Computed values

Q: What does DFT (PBEsol) give for the (110) monoclinic RhLaGe surface (C2/m) (t_film = 8.2 Å)?
A: The electronic density of states near the Fermi level (within about 0.2 eV) is 0.884 states/eV per atom.

Q: What does DFT (PBEsol) give for monoclinic Sn4CuAu2 (C2/m)?
A: The electronic density of states near the Fermi level (within about 0.2 eV) is 0.332 states/eV per atom, the Hill-averaged shear modulus G_H is 26.67 GPa, the isotropic Young's modulus in the Voigt–Reuss–Hill (VRH) scheme is 71.79 GPa, the VRH Poisson's ratio is 0.346, the polycrystalline P-wave velocity is 3.359 km s⁻¹ and the v_t (polycrystal) is 1.631 km s⁻¹.

Task: estimate the r2SCAN meta-GGA result for a (100) film of MoV2Nb8 (about 8 Å thick, orientation given in the ordered crystal's axes, with tantalum in place of the outermost vanadium).
Answer: electronic density of states near the Fermi level (within about 0.2 eV) 1.039 states/eV per atom

Task: estimate the HSE12 result for the (11-20) hexagonal SnAg2La surface (P63/mmc) (t_film = 11.9 Å).
Answer: electronic density of states near the Fermi level (within about 0.2 eV) 0.502 states/eV per atom

Task: estimate the DFT (PBEsol) result for the (010) orthorhombic V3C surface (Cmcm) (t_film = 12.6 Å).
Answer: electronic density of states near the Fermi level (within about 0.2 eV) 0.891 states/eV per atom

Task: estimate the DFT-LDA result for the (10-10) surface of La3Pt2NiIn3 (P-62m) (6.6 Å film).
Answer: electronic density of states near the Fermi level (within about 0.2 eV) 0.850 states/eV per atom

Q: What does rVV10 give for a sheet of trigonal TaVCSe2 (P3m1) (2 ML)?
A: The electronic density of states near the Fermi level (within about 0.2 eV) is 0.244 states/eV per atom.

Q: What does DFT (PBEsol) give for a (001) film of Ir2ZrSi (thickness ≈ 10 Å, indices referred to the ordered cell)?
A: The electronic density of states near the Fermi level (within about 0.2 eV) is 0.643 states/eV per atom.

Q: What does r2SCAN+SOC give for the (10-10) rhombohedral ScCaSe2 surface (R-3m) (t_film = 3.4 Å)?
A: The electronic density of states near the Fermi level (within about 0.2 eV) is 0.764 states/eV per atom.

Q: What does optB88-vdW give for trigonal PtRuBaO6 (P312)?
A: The electronic density of states near the Fermi level (within about 0.2 eV) is 0.460 states/eV per atom, the spin polarization around the Fermi energy is 76.48 % and the largest single-site spin moment (m_max) is 1.180 μ_B.

Q: What does r2SCAN+D3(BJ) give for the (010) monoclinic Sc6Se2S3 surface (C2/m) (t_film = 5.5 Å)?
A: The electronic density of states near the Fermi level (within about 0.2 eV) is 0.861 states/eV per atom.

Task: estimate the HSEsol result for the (010) surface of Zr2Ta3Ge4 (P21/c) (13.9 Å film).
Answer: electronic density of states near the Fermi level (within about 0.2 eV) 0.312 states/eV per atom

Task: estimate the HSE06 hybrid DFT result for the (001) orthorhombic Co3FeGe surface (Cmcm) (t_film = 7.9 Å).
Answer: electronic density of states near the Fermi level (within about 0.2 eV) 0.216 states/eV per atom, spin polarization around the Fermi energy 24.72 % and largest single-site spin moment (m_max) 3.394 μ_B

Q: What does r2SCAN meta-GGA give for tetragonal MoTi3C4 (I4/mmm)?
A: The electronic density of states near the Fermi level (within about 0.2 eV) is 0.287 states/eV per atom.

Task: estimate the r2SCAN+rVV10 result for the (010) orthorhombic Al3NiRh2Zr2Hf surface (Amm2) (t_film = 6.1 Å) (remark: doubtful).
Answer: electronic density of states near the Fermi level (within about 0.2 eV) 0.942 states/eV per atom

Task: estimate the DFT-LDA result for the (110) surface of FeNiCu2 (P4mm) (3.5 Å film).
Answer: electronic density of states near the Fermi level (within about 0.2 eV) 0.873 states/eV per atom, spin polarization around the Fermi energy -66.78 % and largest single-site spin moment (m_max) 2.930 μ_B